ZrSiO4 [I41/amd], La on Si's site
functional: DD-RSH-CAM
remark: less sure for a partly filled d or f shell; this method missed its lab check
transition level above valence band (+3/+2): 1.34 eV
transition level below conduction band (+3/+2): 6.64 eV
transition level above valence band (+2/+1): 1.88 eV
transition level below conduction band (+2/+1): 6.09 eV